Crystal & System & Theory & Remark & Result \\
\hline
HfNi2Si2/6H-SiC (0001) contact & - & r2SCAN with HSE06 band edges & this method failed its lab check & electron barrier 1.69 eV; hole barrier 1.22 eV \\
Sc5Si3/Si (001) contact, with interfacial S & - & r2SCAN with HSE06 band edges & this method failed its lab check & electron barrier 0.21 eV; hole barrier 0.91 eV \\
crystalline Au3Cu on amorphous Al2O3 with 7 O/nm² between them & - & r2SCAN with HSE06 band edges & a learned potential made the glass; doubtful & hole barrier 1.806 eV \\
cubic La2Hf2O7 (110) on cubic NiSi2 (110) & - & r2SCAN+rVV10 & this method missed its lab check & static permittivity of the film along the normal 25.0 \\
tetragonal RuO2 (100) on orthorhombic TlAgTe (001) & - & r2SCAN+rVV10 & - & shortest distance across 2.16 Å; interface dipole 1.12 eV \\
orthorhombic NbB (001) on hexagonal MoSe2 (0001) & - & r2SCAN+rVV10 & - & shortest distance across 2.65 Å; interface dipole -0.97 eV \\
trigonal Sc2C (01-11) on cubic CdTe (100) & - & r2SCAN+rVV10 & this method failed a lab check: work of separation & work of separation 1.28 J/m² \\
Pnna BiTaO4(010) on I-42m Zr3GeO8(101) & - & r2SCAN+rVV10 & - & work of separation 1.29 J/m²; shortest distance across 2.05 Å; interface dipole -0.69 eV \\
substitutional Y on the Ni site at the NiSi2(110)/Si(110) interface & 1.59×10¹⁴ per cm² & r²SCAN & another sort of site lies lower; a lone dopant may differ; an idealized interface; this method failed its lab check & electron barrier 0.14 eV; hole barrier 0.64 eV \\
TiAl(101) on Ti-ended Ti5Si3(10−11) (Mn5Si3 structure) & - & r2SCAN+rVV10 & - & work of separation 3.35 J/m²; work of adhesion (at most twice the metal's surface energy) 3.35 J/m²; contact angle 51 degrees; spacing 1.91 Å \\
cubic TaC (100) on orthorhombic Si2CN4 (100) & - & r2SCAN+rVV10 & this method failed a lab check: work of separation & work of separation 1.35 J/m² \\
AlGaSb (87.5% Al)/AlGaSb (62.5% Al), coherently strained to (001)-oriented Al0.625Ga0.375Sb & - & HSE06+SOC & - & electron barrier from the first layer into the second -0.027 eV; hole barrier from the first layer into the second -0.111 eV; calculated first layer's gap 1.448 eV; calculated second layer's gap 1.310 eV \\
Fm-3m MgO(100) on P42/mnm FeF2(110) & - & r2SCAN+rVV10 & - & work of separation 1.14 J/m²; shortest distance across 1.96 Å; interface dipole -1.99 eV \\
Bi3Cd/Al2O3 & - & r2SCAN with HSE06 band edges & a learned potential made the glass; doubtful & hole barrier 4.066 eV \\
P63/mmc Ti(10-11) on P4/mmm CoPt(101) & - & r2SCAN+rVV10 & - & shortest distance across 2.27 Å \\
Ba0.6Si0.4O1.4/Ge7Sn & - & r²SCAN & a learned potential made the glass; this method failed its lab check & insulator density 4.398 g/cm³; insulator's optical permittivity 2.859 \\
AlGaN (62.5% Al)/AlGaN (6.25% Al), coherently strained to (0001)-oriented Al0.0625Ga0.9375N & - & HSE06+SOC & this method failed a lab check: barrier for holes & hole barrier from the first layer into the second -0.327 eV \\
hexagonal CuAlO2 (10-10)/tetragonal AgInS2 (110) heterojunction & - & r2SCAN+rVV10 with HSE06 band edges & - & valence offset (film less substrate) -0.38 eV; conduction offset (film less substrate) 1.67 eV \\
cubic HfIr3 (100) on orthorhombic CoB (210) & - & r2SCAN+rVV10 & - & work of separation 5.54 J/m²; shortest distance across 2.04 Å; contact potential -0.48 eV \\
film of cubic PtIn2 (111) on monoclinic Gd3BiO3 (100) & - & r2SCAN+rVV10 with HSE06 band edges & this method failed a lab check: a barrier's change between two metals on one substrate; 4f levels left out & electron barrier 0.91 eV; hole barrier -0.29 eV \\
cubic PbS (100)/monoclinic XeF3 (11-1) heterojunction & - & r2SCAN+rVV10 with HSE06 band edges & - & valence offset (film less substrate) 3.52 eV \\
Se substituting for Ge or Si at the Ti5Si3(0001)/Si0.5Ge0.5(111) interface & 1.88×10¹⁴ per cm² & r²SCAN & another sort of site lies lower; the contact is strongly strained; a lone dopant may differ; an idealized interface; this method failed its lab check & energy relative to the main interface site (in place of Ge, in the interior of Si0.5Ge0.5) 2.50 eV; energy relative to the main interface site (in place of Si, in the interior of Si0.5Ge0.5) 2.56 eV; energy relative to the main interface site (in place of Si, in the sixth atomic layer of Si0.5Ge0.5) 2.42 eV; energy relative to the main interface site (in place of Ge, in the third atomic layer of Si0.5Ge0.5) 1.24 eV; energy relative to the main interface site (in place of Ge, in the first atomic layer of Si0.5Ge0.5) 0.34 eV; energy relative to the main interface site (in place of Si, in the first atomic layer of Ti5Si3) 0.49 eV \\
AlAs0.8125P0.1875/AlAs on AlAs0.8125P0.1875(001) & - & HSE06+SOC & - & electron barrier from the first layer into the second 0.049 eV; hole barrier from the first layer into the second -0.105 eV; calculated first layer's gap 1.992 eV; calculated second layer's gap 1.936 eV \\
TaN on O-terminated diamond(110) & - & r2SCAN with HSE06 band edges & this method failed its lab check & electron barrier 3.19 eV; hole barrier 2.10 eV \\